the aqueous cleavage of the Si-N bond of Si(NHSiH3)3-NH2 (a cluster model of silicon nitride) by acid hydrolysis with H3O⁺, 3 further explicit waters, etchant at 1 mol/L, associative path / ωB97M-V/C-PCM//B3LYP-D4 (remark: this method missed its lab check; ωB97M-V's Si-N barriers are far below those from measured etch rates) / Gibbs free energy barrier at 25 °C (largest rise from the reactants or any preceding minimum): 39.2 kJ mol⁻¹ / base-10 logarithm of the per-bond Eyring rate in s⁻¹ at 25 °C and an etchant concentration of 1 mol L⁻¹: 5.9
the aqueous cleavage of the As-O bond of As(OH)2-OAs(OH)2 (a cluster model of the native oxide of a III-V compound of As) by OH⁻, 3 further explicit waters, etchant at 1 mol/L, associative path / ωB97M-V/C-PCM//B3LYP-D4 (remark: this method missed its lab check) / Gibbs free energy barrier at 25 °C (largest rise from the reactants or any preceding minimum): 69.0 kJ mol⁻¹ / base-10 logarithm of the per-bond Eyring rate in s⁻¹ at 25 °C and an etchant concentration of 1 mol L⁻¹: 0.7